Computed values

| Crystal | System | Functional | Remark | C_Q (e²qQ/h) of ¹⁷O [MHz] | ηQ |
|---|---|---|---|---|---|
| InGaZnO₄ (amorphous) | O atom (bonded to 2 Ga and 1 Zn; 3.37 Å from the defect) at an O vacancy holding one H (charge -1; as H on metal; the missing O was bonded to 1 In and 3 Zn; nearest metals Zn at 1.7 Å, Zn at 1.9 Å, Zn at 2.6 Å, In at 3.1 Å and Ga at 3.3 Å) | r2SCAN meta-GGA | such values missed their lab check; a learned potential made the glass; metals trap two of the electrons, and in HSE06 such forms are almost never as stable as charge +1 | 4.81 | 0.11 |